{"formula": "K2NaAlP2", "sg": "Ibam", "xc": "PET-OMat-S (machine-learned potential)", "modulus of rigidity (Hill average) [GPa]": 16.76, "Hill-averaged Young's modulus [GPa]": 40.97, "ν_VRH": 0.222, "longitudinal sound speed in the polycrystalline material [km s⁻¹]": 4.794, "polycrystalline transverse sound velocity [km s⁻¹]": 2.865, "ΘD (elastic) [K]": 319.6}
{"formula": "AlB2P3", "sg": "P3m1, trigonal", "case": "(11-20) slab, 5.1 Å film", "xc": "GGA-PBE", "E_surf [J m⁻²]": 1.02}
{"formula": "SrSnP", "sg": "P4/nmm, tetragonal", "case": "(100) slab, 6.5 Å film", "xc": "MACE-MPA-0 (machine-learned potential)", "E_surf [J m⁻²]": 0.66}
{"formula": "fcc Cu", "case": "(110) slab, 5.0 Å film", "experiment": "Cu (Fm-3m): mean surface energy 1.72 J/m² (polycrystal)", "xc": "GGA-PBEsol", "E_surf [J m⁻²]": 1.89}
{"formula": "Pt3SSe5", "sg": "Cm", "case": "P substituting for Se (site 5 of 5), 1 in 15", "xc": "LDA", "density of states within about 0.4 eV of the Fermi energy [states/eV per atom]": 0.252}
{"formula": "CdZn5Te6", "sg": "P1, triclinic", "case": "substitutional S impurity at the Te site (site 2 of 6), 1 in 12", "xc": "r²SCAN", "a [Å]": 4.327, "b [Å]": 7.520, "lattice parameter c [Å]": 11.46, "⟨dNN⟩ (dopant site, 4-fold coordination) [Å]": 2.425, "per-atom volume change ΔV/V0 [%]": -2.854}
{"formula": "Cd2STe", "sg": "Pmn21", "xc": "r²SCAN", "ΔHf [eV atom⁻¹]": -0.65}
{"formula": "TaMoO4", "sg": "P21/c, monoclinic", "case": "(001) slab, 7.4 Å film", "xc": "GGA-PBEsol", "calculated bandgap energy [eV]": 0.00}
{"formula": "ZrTaC2", "sg": "R-3m", "case": "(11-20) surface, 6.4 Å film", "xc": "GGA-PBEsol", "mean nearest-neighbour (NN) spacing [Å]": 2.118, "film thickness t from the outermost nuclear positions [Å]": 4.736, "minimum interatomic distance [Å]": 2.045}
{"formula": "InGa3Se2S2", "sg": "P3m1, trigonal", "case": "neutral missing S atom (next to 3 In), 32-atom cell", "xc": "HSE06@PBE", "calculated widest band gap in the vicinity of the Fermi level [eV]": 1.011, "calculated highest occupied to lowest unoccupied eigenvalue gap [eV]": 1.011}
{"formula": "Ni3Fe", "sg": "I4/mmm", "case": "(100) surface, 3.5 Å film", "xc": "GGA-PBEsol", "remark": "doubtful: it includes the strain energy of another functional's geometry", "E_surf [J m⁻²]": 2.94}
{"formula": "NaCl-type GaN", "experiment": "GaN (wurtzite, P63mc): density 6.15 g/cm³", "xc": "GGA-PBE", "a [Å]": 4.273, "density [g/cc]": 7.127, "mean nearest-neighbour (NN) spacing [Å]": 2.137, "minimum interatomic distance [Å]": 2.137}
{"formula": "AlB3N4", "sg": "Amm2", "case": "neutral B vacancy (site 1 of 2), 48-atom cell", "xc": "TPSS", "net spin magnetic moment per cell [Bohr magnetons]": 3, "maximum atom-resolved spin moment [Bohr magnetons]": 0.493}
{"formula": "HfSnO4", "sg": "Cmmm", "case": "(100) surface, 13.6 Å film", "xc": "GGA-PBEsol", "VBM depth below vacuum [eV]": 7.57}
{"formula": "olivine-type Mg2SnS4", "xc": "r²SCAN", "remark": "doubtful: it includes the strain energy of another functional's geometry", "ΔHf [eV atom⁻¹]": -1.17}
{"formula": "marshite (CuI)", "case": "(110) slab, 14.7 Å film", "xc": "optB86b-vdW+U", "remark": "doubtful: it includes the strain energy of another functional's geometry", "E_surf [J m⁻²]": 0.28}
{"formula": "W2MoGe2Si4", "sg": "Fmm2, orthorhombic", "case": "neutral Ge antisite on the Si site (next to 4 Ge, 1 Mo, 1 Si and 4 W), 27-atom cell", "xc": "r²SCAN", "mean radial shift ⟨Δr⟩ of the defect's first neighbours (negative if inward) [Å]": 0.019, "largest displacement magnitude among host-lattice atoms [Å]": 0.026}
{"formula": "NiRu3Si8", "sg": "Pm-3m, cubic", "xc": "GGA-PBE", "V/N [Å³/atom]": 14.7}
{"formula": "GaAl2P2As", "sg": "Cm, monoclinic", "xc": "GGA-PBEsol", "polycrystalline transverse sound velocity [km s⁻¹]": 3.646, "ΘD (elastic) [K]": 436.7}
{"formula": "InGaS2", "sg": "P-3m1", "case": "sheet, 1 layer", "xc": "HSE06@PBE", "remark": "doubtful", "VBM depth below vacuum [eV]": 6.66}
{"formula": "sphalerite-type CdTe", "case": "substitutional Mn impurity at the Cd site, 1 in 16", "xc": "GGA-PBEsol", "a [Å]": 6.477, "⟨dNN⟩ (dopant site, 4-fold coordination) [Å]": 2.687, "per-atom volume change ΔV/V0 [%]": -0.896}
{"formula": "Ga2Al3As4Sb", "sg": "R3m", "xc": "GGA-PBE", "stiffness matrix element C44 [GPa]": 32.82}
{"formula": "LiNbO3-type LiTaO3", "case": "neutral Ta antisite on the Li site, 40-atom cell", "xc": "GGA-PBEsol", "mean radial shift ⟨Δr⟩ of the defect's first neighbours (negative if inward) [Å]": 0.006, "largest displacement magnitude among host-lattice atoms [Å]": 0.176}
{"formula": "AlBNP", "sg": "P-6m2, hexagonal", "xc": "PBE+D3(BJ)", "V/N [Å³/atom]": 14.1}
{"formula": "In6As3SbP2", "sg": "P31m, trigonal", "case": "(10-10) slab, 19.3 Å film", "xc": "GGA-PBEsol", "VBM depth below vacuum [eV]": 4.88}
{"formula": "Zr3CN", "sg": "R-3, rhombohedral", "case": "(0001) slab, 21.1 Å film", "xc": "GGA-PBE", "workfunction [eV]": 4.20}
{"formula": "NiTeSe", "sg": "P3m1, trigonal", "xc": "revPBE", "density of states within about 0.2 eV of the Fermi energy [states/eV per atom]": 0.518, "avg. Fermi velocity vF [10⁵ m/s]": 4.876}
{"formula": "PdNi3", "sg": "Pmmm, orthorhombic", "case": "(110) slab, 4.1 Å film", "xc": "WC", "workfunction [eV]": 5.01}
{"formula": "chalcopyrite CuGaTe2", "sg": "I-42d, tetragonal", "case": "(110) slab, 4.2 Å film", "xc": "GGA-PBEsol", "electron affinity (EA) [eV]": 3.80}
{"formula": "rock-salt YN", "sg": "Fm-3m, cubic", "case": "(110) slab, 10.3 Å film", "xc": "r²SCAN", "VBM depth below vacuum [eV]": 2.94}
{"formula": "TaNbAsP", "sg": "Imm2, orthorhombic", "case": "substitutional Hf impurity at the Nb site, 1 in 9", "xc": "GGA-PBEsol", "density of states within about 0.4 eV of the Fermi energy [states/eV per atom]": 0.249}
{"formula": "Ga3PAs2", "sg": "P3m1, trigonal", "case": "neutral P antisite on the Ga site (site 3 of 6), 36-atom cell, from the pure elements", "xc": "rSCAN", "remark": "doubtful: it includes the strain energy of another functional's geometry", "ΔEf [eV]": 3.09}